Calculated properties

Task: estimate the PBEsol on HSE06 geometries result for Sc on Ga's site next to a vacancy of N in wurtzite GaN [P63mc] (charge -1, spin 1, about Cs symmetry, nucleus: Sc with 3 N at 2.11 to 2.13 Å, part of the defect and with the most spin) (remark: the ground state is unsure).
Answer: site spin magnetisation (Voronoi-cell integration) 0.452 electrons

Q: What does PBEsol ΔSCF on r2SCAN+rVV10 geometries give for a surface Ga atom (bonded to 3 O, and to F of the adsorbate; 0.1 Å below the adsorbate-free surface's top heavy atom; Ga-O 1.76 to 1.87 Å, Ga-adsorbate F 1.97 Å) beside reacted HF (split into F (on Ga) and H (on O)) on bare β-Ga2O3(010) (coverage 0.73 per nm²) (remark: its lab check passed, but had no case like this; the surface is metastable, as it has a lower form; its calibration, in a metal, may not carry over; other products may be lower)?
A: The Ga 2p3/2 core-level binding energy (CLBE, from the surface's pre-adsorption vacuum level, aligned to one measured peak) is 1123.19 eV.

Q: What does HSE06 ΔSCF on r2SCAN geometries give for the C-S pair (C_{Ge}–S_{Ge}) in Ge (at the measured lattice, charge 0, atom: S with 3 Ge at 2.40 Å, part of the defect) (remark: such values missed their lab check, which had only other elements; one k-point can split like atoms by about 0.3 eV)?
A: The ΔEB(S 2p) relative to S_Ge (q = 0) is 0.25 eV.

Q: What does r2SCAN+rVV10 on r2SCAN geometries give for one impact of a neutral 50 eV Ar atom on NH2- and NH-containing a-Si3N4 in a rearranged atomic configuration (tilted 55° from normal incidence, impact parameter 1.34 Å relative to H 2.4 Å under the top and 1.36 Å relative to N 3.0 Å under the top, 0 K) (remark: not checked against measurements; one trajectory, not a mean; a learned potential made the glass)?
A: The E_final − E_initial (relaxed slab + outgoing species at rest vs. untouched slab + free projectile) is 1.92 eV.